Simulation summary

We ran BLYP on Ti2Ir2RhPt3 intermetallic (Fmmm) (remark: doubtful: it includes the strain energy of another functional's geometry) and found that its energy of mixing from TiIrPt2 and TiIrRh2 in the P4/mmm structure is -14.10 meV/atom.